Relaxed structures from a DFT study of the etch step (*O)HfF3 + H2O(g) → *OH + HfF3(OH)(g) (H2O breaking the last Hf-O back bond; once the site has reacted with 2 HF; Hf in place of the reacting Si atom; the site also has a dative bond to *OH) on α-cristobalite SiO2(101) with 4.9 single silanols per nm²

They can include metastable forms, forms that only their symmetry keeps from distorting, and reference structures, such as a clean host or a free molecule. Many lattices were held, and may come from another functional. Learned potentials proposed many of the starting structures, and made any amorphous part.

A slab (3 F, 19 H, 1 Hf, 64 O and 31 Si atoms), relaxed in r2SCAN+rVV10 with the first 40 atoms held:
118
Lattice="12.8567 0 0 -2.0524 12.6918 0 0 0 22.5" pbc="T T F"
H 7.08 2.814 6
H 3.353 5.987 6
H -0.375 9.16 6
H 8.755 12.333 6
H 1.73 0.184 6.474
H 10.859 3.357 6.474
H 7.132 6.53 6.474
H 3.405 9.703 6.474
O 5.86 1.102 7.332
O 2.133 4.275 7.332
O 11.262 7.448 7.332
O 7.535 10.621 7.332
Si 6.589 2.542 7.355
Si 2.862 5.715 7.355
Si -0.866 8.888 7.355
Si 8.264 12.061 7.355
Si 2.254 0.295 7.843
O 9.267 0.518 7.774
Si 11.383 3.467 7.843
O 5.539 3.691 7.774
Si 7.656 6.64 7.843
O 1.812 6.864 7.774
Si 3.929 9.813 7.843
O 10.941 10.037 7.774
O 0 2.816 7.898
O 9.129 5.989 7.898
O 5.402 9.162 7.898
O 1.675 12.335 7.898
Si 5.232 0.017 8.345
O 2.383 1.84 8.29
Si 1.505 3.19 8.345
O 11.512 5.013 8.29
Si 10.634 6.363 8.345
O 7.785 8.186 8.29
Si 6.907 9.536 8.345
O 4.058 11.358 8.29
O 7.806 2.577 8.414
O 4.078 5.75 8.414
O 0.351 8.923 8.414
O 9.481 12.096 8.414
Si 9.106 1.723 8.842
Si 10.781 11.239 8.845
O 10.41 2.677 8.869
Si 5.372 4.887 8.867
O 6.681 5.842 8.867
Si 1.647 8.062 8.853
O 2.956 9.021 8.875
O -0.771 12.191 8.865
O 5.315 0.629 9.837
O 1.586 3.922 9.774
O 10.633 6.969 9.844
O 6.841 10.172 9.829
O 8.952 1.127 10.339
O 1.43 7.481 10.342
O 10.574 10.653 10.331
O 5.181 4.307 10.371
O 0.552 2.002 11.136
Si 1.105 3.516 11.248
Si 6.485 9.728 11.335
Si 4.898 0.296 11.368
O 9.517 5.18 11.413
Si 10.19 6.654 11.367
O 5.932 8.216 11.356
O 2.285 11.449 11.365
H 4.445 10.695 11.479
O 11.215 0.764 11.748
O -0.034 4.535 11.747
O 3.611 6.998 11.737
O -0.063 10.18 11.688
Si 9.687 1.248 11.765
O 3.695 1.316 11.771
Si 2.097 7.547 11.817
Si -1.563 10.764 11.779
O 7.299 3.8 11.876
Si 5.787 4.353 11.879
O 9.15 7.777 11.875
O 5.288 10.698 11.961
Si -0.126 1.026 12.234
O 7.809 10.009 12.205
O 2.362 3.597 12.254
O 11.485 6.727 12.328
Si 1.393 10.474 12.328
O -1.424 12.301 12.255
O 6.133 0.416 12.381
O 9.585 2.719 12.378
Si 8.783 4.133 12.412
Si 5.072 7.274 12.382
O 2.195 9.066 12.365
O 5.811 5.848 12.476
O 8.991 0.106 12.75
Si 3.499 2.578 12.764
Si -0.162 5.768 12.799
O 1.206 6.634 12.809
Si 9.001 9.077 12.832
O 10.377 9.933 12.814
O 4.908 3.384 12.855
H 7.538 12.049 12.928
O -0.071 1.741 13.694
O 1.196 11.122 13.795
O 8.684 4.696 13.92
O 5.023 7.921 13.858
Hf 5.109 12.178 13.859
H 4.641 8.793 14.018
H 0.794 1.704 14.133
O 2.954 2.068 14.212
O -0.546 5.187 14.262
O 8.603 8.656 14.331
H 2 11.07 14.339
H 5.609 1.713 14.397
H -0.305 4.272 14.443
H 9.474 5.001 14.376
F 6.418 10.802 14.384
F 3.768 10.877 14.466
H 3.427 1.325 14.611
H 7.84 9.117 14.703
O 5.458 0.9 14.91
F 7.916 0.661 15.197
H 5.867 1.092 15.767

A slab (3 F, 19 H, 1 Hf, 64 O and 31 Si atoms), relaxed in r2SCAN+rVV10 with the first 40 atoms held:
118
Lattice="12.8567 0 0 -2.0524 12.6918 0 0 0 22.5" pbc="T T F"
H 7.08 2.814 6
H 3.353 5.987 6
H -0.375 9.16 6
H 8.755 12.333 6
H 1.73 0.184 6.474
H 10.859 3.357 6.474
H 7.132 6.53 6.474
H 3.405 9.703 6.474
O 5.86 1.102 7.332
O 2.133 4.275 7.332
O 11.262 7.448 7.332
O 7.535 10.621 7.332
Si 6.589 2.542 7.355
Si 2.862 5.715 7.355
Si -0.866 8.888 7.355
Si 8.264 12.061 7.355
Si 2.254 0.295 7.843
O 9.267 0.518 7.774
Si 11.383 3.467 7.843
O 5.539 3.691 7.774
Si 7.656 6.64 7.843
O 1.812 6.864 7.774
Si 3.929 9.813 7.843
O 10.941 10.037 7.774
O 0 2.816 7.898
O 9.129 5.989 7.898
O 5.402 9.162 7.898
O 1.675 12.335 7.898
Si 5.232 0.017 8.345
O 2.383 1.84 8.29
Si 1.505 3.19 8.345
O 11.512 5.013 8.29
Si 10.634 6.363 8.345
O 7.785 8.186 8.29
Si 6.907 9.536 8.345
O 4.058 11.358 8.29
O 7.806 2.577 8.414
O 4.078 5.75 8.414
O 0.351 8.923 8.414
O 9.481 12.096 8.414
Si 10.781 11.239 8.845
Si 9.107 1.717 8.851
O 10.409 2.672 8.869
Si 5.376 4.894 8.854
O 6.682 5.846 8.865
Si 1.648 8.062 8.856
O 2.95 9.031 8.873
O -0.769 12.192 8.864
O 5.249 0.625 9.837
O 1.591 3.869 9.805
O 10.637 6.979 9.836
O 6.876 10.196 9.822
O 1.46 7.464 10.339
O 10.58 10.66 10.329
O 8.927 1.127 10.355
O 5.192 4.312 10.352
O 0.295 2.111 11.178
Si 4.736 0.469 11.345
Si 0.975 3.575 11.262
O 9.251 5.326 11.334
Si 10.051 6.741 11.325
O 5.688 8.408 11.314
Si 6.394 9.862 11.325
O 3.603 1.557 11.646
O -0.104 4.709 11.63
H 4.337 10.62 11.609
O 9.065 7.953 11.713
O -0.083 10.264 11.739
O 2.283 11.649 11.705
Si 9.603 1.322 11.812
Si -1.596 10.829 11.792
O 5.227 10.947 11.825
O 11.085 0.727 11.941
Si 5.73 4.461 11.876
O 3.527 6.99 11.933
Si 2.035 7.606 11.851
O 7.191 3.746 12
H 6.486 1.683 12.192
O 9.614 2.874 12.217
O -1.457 12.386 12.203
O 6.079 0.802 12.289
Si 12.624 1.067 12.299
O 5.882 5.991 12.335
O 2.176 9.157 12.276
O 7.654 10.046 12.3
O 2.135 3.615 12.39
Si 8.712 4.212 12.383
O 11.275 6.743 12.379
Si 5.036 7.37 12.401
Si 1.335 10.525 12.486
Si 3.401 2.704 12.803
O 4.737 3.618 12.832
Si -0.29 5.856 12.77
O 1.027 6.798 12.82
Si 8.93 9.158 12.801
O 10.292 10.04 12.811
O 8.727 0.407 12.875
H 7.244 12.57 13.468
O -0.095 1.733 13.773
O 8.718 4.755 13.896
O 5.169 7.982 13.882
Hf 4.808 12.181 13.93
O 1.05 10.986 13.983
H 4.722 8.83 14.081
F 3.965 10.4 14.102
H 0.754 1.6 14.221
O 3.08 1.987 14.208
O -0.634 5.181 14.201
H 9.548 5.009 14.314
O 8.693 8.618 14.296
H 3.71 1.26 14.441
H -0.24 4.328 14.414
H 1.747 11.534 14.43
H 7.786 8.514 14.601
F 6.39 11.236 14.571
O 4.971 0.019 14.701
F 7.351 0.841 15.205
H 5.113 0.364 15.591

A slab (3 F, 19 H, 1 Hf, 64 O and 31 Si atoms), relaxed in r2SCAN+rVV10 with the first 40 atoms held:
118
Lattice="12.8567 0 0 -2.0524 12.6918 0 0 0 22.5" pbc="T T F"
H 7.08 2.814 6
H 3.353 5.987 6
H -0.375 9.16 6
H 8.755 12.333 6
H 1.73 0.184 6.474
H 10.859 3.357 6.474
H 7.132 6.53 6.474
H 3.405 9.703 6.474
O 5.86 1.102 7.332
O 2.133 4.275 7.332
O 11.262 7.448 7.332
O 7.535 10.621 7.332
Si 6.589 2.542 7.355
Si 2.862 5.715 7.355
Si -0.866 8.888 7.355
Si 8.264 12.061 7.355
Si 2.254 0.295 7.843
O 9.267 0.518 7.774
Si 11.383 3.467 7.843
O 5.539 3.691 7.774
Si 7.656 6.64 7.843
O 1.812 6.864 7.774
Si 3.929 9.813 7.843
O 10.941 10.037 7.774
O 0 2.816 7.898
O 9.129 5.989 7.898
O 5.402 9.162 7.898
O 1.675 12.335 7.898
Si 5.232 0.017 8.345
O 2.383 1.84 8.29
Si 1.505 3.19 8.345
O 11.512 5.013 8.29
Si 10.634 6.363 8.345
O 7.785 8.186 8.29
Si 6.907 9.536 8.345
O 4.058 11.358 8.29
O 7.806 2.577 8.414
O 4.078 5.75 8.414
O 0.351 8.923 8.414
O 9.481 12.096 8.414
Si 9.103 1.717 8.843
Si 5.378 4.893 8.846
Si 10.778 11.236 8.848
O 10.407 2.668 8.871
O 6.679 5.851 8.864
Si 1.651 8.063 8.857
O 2.954 9.023 8.863
O -0.774 12.19 8.864
O 5.278 0.629 9.83
O 1.585 3.889 9.799
O 10.656 7.022 9.816
O 6.9 10.183 9.832
O 8.917 1.092 10.343
O 5.216 4.282 10.333
O 1.479 7.476 10.349
O 10.532 10.658 10.33
H 5.34 11.958 10.975
O 0.301 2.185 11.23
Si 4.636 0.466 11.311
Si 0.994 3.644 11.276
O 9.197 5.473 11.328
Si 10.04 6.854 11.295
Si 6.34 9.979 11.333
O 5.508 8.604 11.41
O 1.852 11.713 11.387
O 3.563 1.666 11.545
O -0.076 4.797 11.633
O 9.066 8.088 11.637
O 5.38 11.292 11.676
Si 9.628 1.426 11.758
Si 5.76 4.506 11.839
Si -1.692 10.841 11.811
O 11.084 0.78 11.921
Si 2.015 7.686 11.87
O -0.248 10.137 11.852
O 9.702 3.007 12.008
O 3.486 7.043 12.05
O 7.231 3.86 12.067
O -1.465 12.408 12.145
O 5.874 6.072 12.186
O 2.146 9.25 12.236
Si 12.628 1.092 12.294
Si 8.768 4.293 12.337
O 5.818 0.63 12.369
O 2.164 3.702 12.396
O 11.244 6.823 12.366
Si 5.014 7.424 12.424
O 7.532 10.047 12.409
Si 1.225 10.578 12.369
Si 3.438 2.76 12.737
O 4.78 3.682 12.837
Si -0.313 5.948 12.757
O 0.983 6.908 12.846
Si 8.857 9.193 12.815
O 8.728 0.687 12.932
O 10.141 10.171 12.865
H 9.22 0.542 13.763
O -0.117 1.687 13.802
Hf 4.788 12.383 13.803
H 6.398 2.545 13.858
O 8.908 4.691 13.9
O 1.072 11.094 13.882
O 5.294 7.859 13.953
F 4.667 10.441 13.997
H 0.737 1.57 14.241
O 3.119 2.061 14.167
H 9.777 4.968 14.224
O -0.71 5.264 14.178
H 5.012 8.762 14.188
O 8.666 8.525 14.268
H 1.83 11.456 14.373
H 3.752 1.425 14.529
O 6.716 1.907 14.516
H -0.196 4.507 14.476
H 7.793 8.173 14.478
F 3.157 12.42 14.893
H 7.409 2.334 15.032
F 6.183 12.52 15.18

A slab (3 F, 19 H, 1 Hf, 64 O and 31 Si atoms), relaxed in r2SCAN+rVV10 with the first 40 atoms held:
118
Lattice="12.8567 0 0 -2.0524 12.6918 0 0 0 22.5" pbc="T T F"
H 7.08 2.814 6
H 3.353 5.987 6
H -0.375 9.16 6
H 8.755 12.333 6
H 1.73 0.184 6.474
H 10.859 3.357 6.474
H 7.132 6.53 6.474
H 3.405 9.703 6.474
O 5.86 1.102 7.332
O 2.133 4.275 7.332
O 11.262 7.448 7.332
O 7.535 10.621 7.332
Si 6.589 2.542 7.355
Si 2.862 5.715 7.355
Si -0.866 8.888 7.355
Si 8.264 12.061 7.355
Si 2.254 0.295 7.843
O 9.267 0.518 7.774
Si 11.383 3.467 7.843
O 5.539 3.691 7.774
Si 7.656 6.64 7.843
O 1.812 6.864 7.774
Si 3.929 9.813 7.843
O 10.941 10.037 7.774
O 0 2.816 7.898
O 9.129 5.989 7.898
O 5.402 9.162 7.898
O 1.675 12.335 7.898
Si 5.232 0.017 8.345
O 2.383 1.84 8.29
Si 1.505 3.19 8.345
O 11.512 5.013 8.29
Si 10.634 6.363 8.345
O 7.785 8.186 8.29
Si 6.907 9.536 8.345
O 4.058 11.358 8.29
O 7.806 2.577 8.414
O 4.078 5.75 8.414
O 0.351 8.923 8.414
O 9.481 12.096 8.414
Si 9.103 1.718 8.846
Si 5.376 4.892 8.848
Si 10.778 11.236 8.848
O 10.408 2.668 8.872
O 6.679 5.849 8.865
Si 1.65 8.063 8.856
O 2.953 9.023 8.863
O -0.774 12.19 8.865
O 5.282 0.633 9.826
O 1.586 3.884 9.802
O 10.666 7.037 9.809
O 6.902 10.179 9.834
O 5.2 4.288 10.337
O 1.474 7.475 10.349
O 10.535 10.657 10.331
O 8.914 1.105 10.352
H 5.315 11.922 10.977
O 0.329 2.172 11.248
Si 4.634 0.453 11.3
Si 1.012 3.635 11.285
O 9.246 5.432 11.278
Si 10.053 6.834 11.285
Si 6.346 9.959 11.335
O 5.516 8.582 11.403
O 1.853 11.7 11.365
O 3.558 1.651 11.539
O 9.057 8.047 11.647
O -0.063 4.78 11.652
O 5.383 11.268 11.688
Si 9.627 1.417 11.772
Si 5.773 4.493 11.836
Si -1.691 10.829 11.814
O 11.089 0.777 11.899
Si 2.015 7.68 11.868
O -0.244 10.131 11.857
O 7.252 3.87 12.014
O 3.484 7.032 12.039
O 9.705 2.989 12.073
O 5.866 6.055 12.212
O 2.151 9.243 12.239
O -1.47 12.393 12.167
Si 12.627 1.081 12.3
Si 8.778 4.298 12.328
O 5.814 0.614 12.358
O 2.193 3.702 12.397
O 11.255 6.816 12.359
Si 5.009 7.412 12.424
O 7.535 10.017 12.413
Si 1.232 10.572 12.362
Si 3.452 2.742 12.733
O 4.814 3.641 12.843
Si -0.306 5.942 12.763
Si 8.861 9.162 12.818
O 8.742 0.642 12.937
O 0.988 6.903 12.85
O 10.146 10.141 12.859
H 9.192 0.619 13.802
O -0.141 1.675 13.811
Hf 4.79 12.39 13.798
O 8.896 4.795 13.861
O 1.092 11.109 13.87
H 6.174 2.543 13.985
O 5.271 7.865 13.95
F 4.622 10.457 14.025
O 3.151 2.038 14.165
H 9.767 5.057 14.19
O -0.706 5.27 14.189
H 4.986 8.77 14.176
H 0.699 1.537 14.269
O 8.683 8.507 14.278
O 6.795 1.941 14.428
H 1.856 11.457 14.361
H 3.725 1.316 14.461
H -0.226 4.485 14.47
H 7.825 8.118 14.484
F 3.15 12.482 14.894
F 6.125 12.552 15.224
H 6.89 2.213 15.347

A slab (3 F, 19 H, 1 Hf, 64 O and 31 Si atoms), relaxed in r2SCAN+rVV10 with the first 40 atoms held:
118
Lattice="12.8567 0 0 -2.0524 12.6918 0 0 0 22.5" pbc="T T F"
H 7.08 2.814 6
H 3.353 5.987 6
H -0.375 9.16 6
H 8.755 12.333 6
H 1.73 0.184 6.474
H 10.859 3.357 6.474
H 7.132 6.53 6.474
H 3.405 9.703 6.474
O 5.86 1.102 7.332
O 2.133 4.275 7.332
O 11.262 7.448 7.332
O 7.535 10.621 7.332
Si 6.589 2.542 7.355
Si 2.862 5.715 7.355
Si -0.866 8.888 7.355
Si 8.264 12.061 7.355
Si 2.254 0.295 7.843
O 9.267 0.518 7.774
Si 11.383 3.467 7.843
O 5.539 3.691 7.774
Si 7.656 6.64 7.843
O 1.812 6.864 7.774
Si 3.929 9.813 7.843
O 10.941 10.037 7.774
O 0 2.816 7.898
O 9.129 5.989 7.898
O 5.402 9.162 7.898
O 1.675 12.335 7.898
Si 5.232 0.017 8.345
O 2.383 1.84 8.29
Si 1.505 3.19 8.345
O 11.512 5.013 8.29
Si 10.634 6.363 8.345
O 7.785 8.186 8.29
Si 6.907 9.536 8.345
O 4.058 11.358 8.29
O 7.806 2.577 8.414
O 4.078 5.75 8.414
O 0.351 8.923 8.414
O 9.481 12.096 8.414
Si 9.099 1.718 8.838
Si 5.375 4.89 8.846
O 10.407 2.665 8.873
O 6.679 5.847 8.867
Si 1.653 8.065 8.859
O 2.956 9.024 8.862
Si 10.779 11.236 8.852
O -0.775 12.191 8.863
O 5.322 0.643 9.824
O 1.551 3.877 9.805
O 10.655 7.017 9.819
O 6.918 10.174 9.833
O 8.871 1.094 10.33
O 5.185 4.264 10.323
O 10.551 10.671 10.344
O 1.5 7.506 10.365
H 5.358 11.915 10.938
O 1.807 11.679 11.208
Si 4.62 0.419 11.268
O 0.3 2.216 11.334
Si 1.002 3.671 11.307
Si 10.064 6.855 11.31
Si 6.372 9.948 11.334
O 9.213 5.478 11.352
O 5.567 8.559 11.415
O 3.549 1.622 11.504
O 9.084 8.089 11.65
Si 9.606 1.417 11.732
O -0.038 4.841 11.678
O 5.405 11.266 11.656
O 11.049 0.735 11.817
Si 5.762 4.446 11.821
Si -1.7 10.868 11.836
Si 2.04 7.725 11.885
O -0.252 10.171 11.917
O 9.719 2.995 11.998
O 7.245 3.809 11.974
O 3.509 7.082 12.07
O 5.867 6.007 12.193
O -1.492 12.435 12.183
Si 12.549 1.094 12.319
Si 8.763 4.269 12.303
O 2.158 9.292 12.261
Si 1.246 10.628 12.315
O 5.734 0.489 12.407
O 2.232 3.727 12.361
O 11.271 6.835 12.372
Si 5.054 7.387 12.432
O 7.547 10.044 12.42
Si 3.442 2.709 12.701
O 4.818 3.586 12.831
Si -0.272 5.994 12.808
Si 8.871 9.188 12.832
O 8.694 0.721 12.921
O 1.015 6.964 12.869
O 10.143 10.18 12.885
H 9.166 0.611 13.771
O 12.433 1.621 13.843
O 8.96 4.749 13.845
O 1.206 11.34 13.768
Hf 4.844 12.263 13.756
H 6.155 2.3 13.906
F 4.675 10.321 13.899
O 5.379 7.79 13.963
O 3.146 1.975 14.118
H 3.244 1.013 14.151
H 5.088 8.686 14.211
H 0.37 1.896 14.314
O -0.486 5.352 14.275
O 8.674 8.518 14.283
H 1.993 11.422 14.335
O 6.717 1.826 14.546
H 8.563 4.211 14.536
H 11.465 5.13 14.512
H 7.807 8.138 14.471
F 3.36 12.261 15.037
F 6.281 12.348 15.089
H 6.177 1.765 15.347

A slab (3 F, 19 H, 1 Hf, 64 O and 31 Si atoms), relaxed in r2SCAN+rVV10 with the first 40 atoms held:
118
Lattice="12.8567 0 0 -2.0524 12.6918 0 0 0 22.5" pbc="T T F"
H 7.08 2.814 6
H 3.353 5.987 6
H -0.375 9.16 6
H 8.755 12.333 6
H 1.73 0.184 6.474
H 10.859 3.357 6.474
H 7.132 6.53 6.474
H 3.405 9.703 6.474
O 5.86 1.102 7.332
O 2.133 4.275 7.332
O 11.262 7.448 7.332
O 7.535 10.621 7.332
Si 6.589 2.542 7.355
Si 2.862 5.715 7.355
Si -0.866 8.888 7.355
Si 8.264 12.061 7.355
Si 2.254 0.295 7.843
O 9.267 0.518 7.774
Si 11.383 3.467 7.843
O 5.539 3.691 7.774
Si 7.656 6.64 7.843
O 1.812 6.864 7.774
Si 3.929 9.813 7.843
O 10.941 10.037 7.774
O 0 2.816 7.898
O 9.129 5.989 7.898
O 5.402 9.162 7.898
O 1.675 12.335 7.898
Si 5.232 0.017 8.345
O 2.383 1.84 8.29
Si 1.505 3.19 8.345
O 11.512 5.013 8.29
Si 10.634 6.363 8.345
O 7.785 8.186 8.29
Si 6.907 9.536 8.345
O 4.058 11.358 8.29
O 7.806 2.577 8.414
O 4.078 5.75 8.414
O 0.351 8.923 8.414
O 9.481 12.096 8.414
Si 9.104 1.719 8.848
Si 10.777 11.236 8.847
O 10.408 2.669 8.87
Si 5.379 4.894 8.856
O 6.68 5.853 8.861
Si 1.647 8.062 8.85
O 2.953 9.023 8.868
O -0.774 12.188 8.864
O 1.57 3.868 9.805
O 10.672 7.023 9.815
O 6.907 10.188 9.827
O 5.272 0.603 9.851
O 1.441 7.459 10.33
O 10.53 10.651 10.327
O 8.924 1.115 10.355
O 5.22 4.32 10.352
H 4.945 11.568 11.038
O 0.222 2.146 11.193
Si 4.595 0.389 11.32
Si 0.946 3.592 11.262
O 9.231 5.43 11.288
Si 10.065 6.815 11.293
O 5.587 8.447 11.285
Si 6.383 9.842 11.307
O 1.78 11.647 11.271
O 3.554 1.592 11.62
O -0.113 4.754 11.621
O 9.088 8.036 11.663
Si 9.595 1.426 11.792
Si 2.001 7.633 11.84
Si -1.71 10.828 11.814
O 5.355 11.072 11.762
Si 5.754 4.48 11.879
O -0.272 10.11 11.881
O 11.033 0.74 11.995
O 7.237 3.851 12.028
O 3.48 7 11.961
O 9.696 2.995 12.072
O 2.134 9.197 12.226
O -1.49 12.393 12.156
Si 12.592 1.074 12.303
Si 8.756 4.293 12.332
O 5.869 6.035 12.307
Si 1.225 10.536 12.32
O 5.758 0.378 12.421
O 2.1 3.619 12.389
O 11.26 6.792 12.375
Si 4.993 7.384 12.38
O 7.539 9.943 12.399
Si 3.411 2.743 12.764
O 4.717 3.677 12.806
Si -0.31 5.896 12.759
O 0.999 6.845 12.835
Si 8.878 9.138 12.839
O 10.132 10.152 12.868
O 8.68 0.692 12.978
H 9.274 0.174 13.565
Hf 4.878 12.179 13.748
O -0.101 1.698 13.792
O 1.215 11.131 13.825
O 8.902 4.781 13.873
O 5.155 8.005 13.864
H 4.658 8.804 14.1
H 0.765 1.598 14.211
O 3.081 2.113 14.222
H 9.784 5.022 14.191
O -0.694 5.219 14.184
F 3.903 10.561 14.228
O 8.716 8.49 14.301
H 1.94 10.838 14.388
H -0.216 4.428 14.457
F 6.54 11.484 14.535
H 7.835 8.218 14.579
H 3.818 1.869 14.791
H 7.445 3.908 15.09
F 6.413 0.624 15.202
O 6.587 3.516 15.291
H 6.757 2.578 15.429

A slab (3 F, 17 H, 1 Hf, 63 O and 31 Si atoms), relaxed in r2SCAN+rVV10 with the first 40 atoms held:
115
Lattice="12.8567 0 0 -2.0524 12.6918 0 0 0 22.5" pbc="T T F"
H 7.08 2.814 6
H 3.353 5.987 6
H -0.375 9.16 6
H 8.755 12.333 6
H 1.73 0.184 6.474
H 10.859 3.357 6.474
H 7.132 6.53 6.474
H 3.405 9.703 6.474
O 5.86 1.102 7.332
O 2.133 4.275 7.332
O 11.262 7.448 7.332
O 7.535 10.621 7.332
Si 6.589 2.542 7.355
Si 2.862 5.715 7.355
Si -0.866 8.888 7.355
Si 8.264 12.061 7.355
Si 2.254 0.295 7.843
O 9.267 0.518 7.774
Si 11.383 3.467 7.843
O 5.539 3.691 7.774
Si 7.656 6.64 7.843
O 1.812 6.864 7.774
Si 3.929 9.813 7.843
O 10.941 10.037 7.774
O 0 2.816 7.898
O 9.129 5.989 7.898
O 5.402 9.162 7.898
O 1.675 12.335 7.898
Si 5.232 0.017 8.345
O 2.383 1.84 8.29
Si 1.505 3.19 8.345
O 11.512 5.013 8.29
Si 10.634 6.363 8.345
O 7.785 8.186 8.29
Si 6.907 9.536 8.345
O 4.058 11.358 8.29
O 7.806 2.577 8.414
O 4.078 5.75 8.414
O 0.351 8.923 8.414
O 9.481 12.096 8.414
Si 9.103 1.718 8.844
Si 10.777 11.236 8.846
O 10.408 2.667 8.872
Si 5.377 4.891 8.851
O 6.677 5.853 8.862
Si 1.65 8.063 8.857
O 2.953 9.026 8.863
O -0.773 12.187 8.865
O 5.278 0.616 9.837
O 1.575 3.88 9.802
O 10.668 7.047 9.804
O 6.899 10.178 9.835
O 5.219 4.269 10.329
O 10.518 10.658 10.325
O 8.919 1.101 10.352
O 1.482 7.483 10.352
H 5.331 11.931 10.938
O 0.262 2.187 11.229
Si 4.655 0.494 11.33
Si 0.969 3.64 11.274
O 9.205 5.471 11.255
Si 10.04 6.854 11.274
Si 6.368 9.967 11.344
O 5.505 8.62 11.447
O 1.906 11.729 11.472
O 3.579 1.683 11.559
O -0.092 4.803 11.622
O 9.056 8.079 11.631
O 5.419 11.308 11.676
Si 9.619 1.462 11.766
Si 5.768 4.496 11.839
O -0.236 10.158 11.8
Si -1.691 10.845 11.798
O 11.053 0.775 11.948
Si 2.016 7.685 11.874
O 9.726 3.038 12.017
O 7.248 3.87 12.033
O 5.888 6.075 12.147
O 3.487 7.046 12.054
O -1.483 12.412 12.139
Si 12.604 1.093 12.302
Si 8.771 4.326 12.31
O 2.145 9.25 12.252
O 5.866 0.683 12.363
O 2.132 3.692 12.399
O 11.236 6.826 12.357
Si 5.019 7.405 12.43
O 7.561 10.05 12.411
Si 1.215 10.574 12.386
Si 3.433 2.79 12.743
Si -0.323 5.952 12.75
O 4.745 3.734 12.831
O 0.977 6.908 12.843
Si 8.881 9.181 12.816
O 10.17 10.153 12.862
O 8.668 0.803 12.964
Hf 4.818 12.326 13.695
O -0.126 1.684 13.808
O 8.934 4.805 13.842
H 8.941 1.086 13.857
O 1 11.04 13.909
O 5.301 7.791 13.971
F 4.999 10.429 14.081
H 0.74 1.593 14.229
O 3.102 2.081 14.167
H 9.819 5.026 14.165
O -0.723 5.275 14.173
H 5.093 8.704 14.23
O 8.706 8.523 14.274
H 1.739 11.451 14.386
H 3.749 1.468 14.539
H -0.205 4.529 14.49
H 7.887 8.051 14.462
F 3.154 12.369 14.731
F 7.756 0.483 15.19

A slab (3 F, 17 H, 1 Hf, 63 O and 31 Si atoms), relaxed in r2SCAN+rVV10 with the first 40 atoms held:
115
Lattice="12.8567 0 0 -2.0524 12.6918 0 0 0 22.5" pbc="T T F"
H 7.08 2.814 6
H 3.353 5.987 6
H -0.375 9.16 6
H 8.755 12.333 6
H 1.73 0.184 6.474
H 10.859 3.357 6.474
H 7.132 6.53 6.474
H 3.405 9.703 6.474
O 5.86 1.102 7.332
O 2.133 4.275 7.332
O 11.262 7.448 7.332
O 7.535 10.621 7.332
Si 6.589 2.542 7.355
Si 2.862 5.715 7.355
Si -0.866 8.888 7.355
Si 8.264 12.061 7.355
Si 2.254 0.295 7.843
O 9.267 0.518 7.774
Si 11.383 3.467 7.843
O 5.539 3.691 7.774
Si 7.656 6.64 7.843
O 1.812 6.864 7.774
Si 3.929 9.813 7.843
O 10.941 10.037 7.774
O 0 2.816 7.898
O 9.129 5.989 7.898
O 5.402 9.162 7.898
O 1.675 12.335 7.898
Si 5.232 0.017 8.345
O 2.383 1.84 8.29
Si 1.505 3.19 8.345
O 11.512 5.013 8.29
Si 10.634 6.363 8.345
O 7.785 8.186 8.29
Si 6.907 9.536 8.345
O 4.058 11.358 8.29
O 7.806 2.577 8.414
O 4.078 5.75 8.414
O 0.351 8.923 8.414
O 9.481 12.096 8.414
Si 9.103 1.718 8.844
Si 10.777 11.236 8.846
O 10.408 2.667 8.872
Si 5.378 4.891 8.851
O 6.677 5.853 8.862
Si 1.65 8.064 8.857
O 2.953 9.026 8.863
O -0.773 12.187 8.865
O 5.279 0.615 9.838
O 1.575 3.881 9.802
O 10.669 7.047 9.804
O 6.897 10.179 9.835
O 5.219 4.269 10.329
O 10.516 10.658 10.324
O 8.919 1.101 10.352
O 1.484 7.483 10.353
H 5.327 11.931 10.937
O 0.262 2.188 11.23
Si 4.655 0.494 11.33
Si 0.969 3.641 11.274
O 9.205 5.471 11.254
Si 10.04 6.854 11.274
Si 6.369 9.969 11.344
O 5.505 8.622 11.449
O 1.905 11.731 11.473
O 3.578 1.685 11.558
O -0.091 4.805 11.622
O 9.056 8.079 11.631
O 5.419 11.31 11.677
Si 9.62 1.462 11.766
Si 5.768 4.497 11.839
O -0.236 10.157 11.794
Si -1.69 10.844 11.796
O 11.054 0.775 11.946
Si 2.017 7.687 11.875
O 9.727 3.038 12.018
O 7.248 3.871 12.033
O 5.888 6.075 12.146
O 3.488 7.047 12.056
O -1.483 12.412 12.136
Si 12.604 1.092 12.301
Si 8.771 4.326 12.31
O 2.146 9.252 12.252
O 5.864 0.684 12.365
O 2.132 3.695 12.398
O 11.234 6.826 12.357
Si 5.021 7.406 12.431
O 7.564 10.054 12.408
Si 1.213 10.574 12.384
Si 3.433 2.791 12.742
Si -0.322 5.953 12.75
O 4.746 3.734 12.83
O 0.977 6.91 12.843
Si 8.882 9.182 12.815
O 10.172 10.151 12.862
O 8.668 0.805 12.964
Hf 4.821 12.327 13.695
O -0.125 1.681 13.808
O 8.936 4.805 13.842
H 8.933 1.101 13.856
O 0.991 11.038 13.906
O 5.304 7.793 13.971
F 5.03 10.433 14.085
H 0.74 1.588 14.23
O 3.1 2.083 14.166
H 9.82 5.024 14.166
O -0.721 5.276 14.173
H 5.105 8.708 14.23
O 8.703 8.523 14.272
H 1.733 11.44 14.388
H 3.746 1.47 14.539
H -0.192 4.541 14.497
H 7.883 8.052 14.458
F 3.155 12.345 14.728
F 7.745 0.501 15.188
